Simulation summary

Mg3ZnO4 (P4/mmm) was studied in HSE06+BSE, where its refractive index at λ = 589 nm from the Bethe–Salpeter equation equals 1.899. Within HSE06+BSE, GaAl2B2N5 (Imm2) is found to have a refractive index at λ = 589 nm from the Bethe–Salpeter equation of 2.206. Within HSE06+BSE, MgZnS2 (I-42d) is found to have a refractive index at λ = 589 nm from the Bethe–Salpeter equation of 2.349. Within HSE06+BSE, SrZrO3 (P21/m) is found to have a refractive index at λ = 589 nm from the Bethe–Salpeter equation of 1.901. Within HSE06+BSE, RbK2NaBr4 (P2/m) ((001) in-plane biaxial strain of +3%) is found to have a refractive index at λ = 589 nm from the Bethe–Salpeter equation of 1.823. GaAl3N4 (P-4m2) (+2% biaxial strain in the (100) plane, other dimensions held) was studied in G0W0+BSE, where its refractive index at λ = 589 nm from the Bethe–Salpeter equation equals 2.265. CsLiI2 (P4/nmm) was studied in G0W0+BSE, where its refractive index at λ = 589 nm from the Bethe–Salpeter equation equals 1.875. Within HSE06+BSE, Be2RuH6 (Fm-3m) is found to have a refractive index at λ = 589 nm from the Bethe–Salpeter equation of 2.905. Within HSE06+BSE, MgZnO2 (P4/mmm) (uniaxial [110] strain of +3%) is found to have a refractive index at λ = 589 nm from the Bethe–Salpeter equation of 2.044. KNaBa2Br6 (R3) ((0001) in-plane biaxial strain of -0.75%) was studied in G0W0+BSE, where its refractive index at λ = 589 nm from the Bethe–Salpeter equation equals 1.741. Within HSE06+BSE, Al6AsN5 (P31m) is found to have a refractive index at λ = 589 nm from the Bethe–Salpeter equation of 2.501. Within HSE06+BSE, akimotoite (MgSiO3) is found to have a refractive index at λ = 589 nm from the Bethe–Salpeter equation of 1.790. Experimentally, MgSiO3 (enstatite) has a refractive index of 1.66 (at 589 nm, single listed value). Li2Mg2InGaO6 (C2) was studied in HSE06+BSE, where its refractive index at λ = 589 nm from the Bethe–Salpeter equation equals 1.914. Na2HOBr (P21/m) was studied in HSE06+BSE, where its refractive index at λ = 589 nm from the Bethe–Salpeter equation equals 1.814. BeCN2 (I-4m2) (uniaxial [001] strain of -2%) was studied in HSE06+BSE, where its refractive index at λ = 589 nm from the Bethe–Salpeter equation equals 2.034. Within HSE06+BSE, Be2PN3 (Cmc21) (+1.5% uniaxial strain along [001], other dimensions held) is found to have a refractive index at λ = 589 nm from the Bethe–Salpeter equation of 2.188. Within HSE06+BSE, rock-salt GaN (Fm-3m) (+2% uniaxial strain along [001], other dimensions held) is found to have a refractive index at λ = 589 nm from the Bethe–Salpeter equation of 2.876. Experiment gives unstrained GaN (wurtzite, P63mc) a refractive index of 2.33 (visible range). RbAlO2 (I-42d) was studied in HSE06+BSE, where its refractive index at λ = 589 nm from the Bethe–Salpeter equation equals 1.743. Within G0W0+BSE, C (Fd-3m) (+3.38% shear strain between [001] and [110]) is found to have a refractive index at λ = 589 nm from the Bethe–Salpeter equation of 2.458. Experimentally, unstrained C (diamond, Fd-3m) has a refractive index of 2.419 (visible). CrVO4-type GaPO4 (Cmcm) was studied in HSE06+BSE, where its refractive index at λ = 589 nm from the Bethe–Salpeter equation equals 1.778. Experiment gives GaPO4 (quartz type, P3121) a refractive index of 1.603 (at 589 nm). SrAcInO4 (I4mm) was studied in HSE06+BSE, where its refractive index at λ = 589 nm from the Bethe–Salpeter equation equals 2.152. YLaAl2O6 (R-3) was studied in HSE06+BSE, where its refractive index at λ = 589 nm from the Bethe–Salpeter equation equals 1.914. Within HSE06+BSE, Sn3SiO8 (P-4m2) (at 2.5 gigapascals) is found to have a refractive index at λ = 589 nm from the Bethe–Salpeter equation of 1.909. HfO2 (Pca21) (at 10 gigapascals) was studied in HSE06+BSE, where its refractive index at λ = 589 nm from the Bethe–Salpeter equation equals 2.255. In experiments on HfO2 (phase not stated) at ambient pressure, the refractive index is 1.95 (infrared).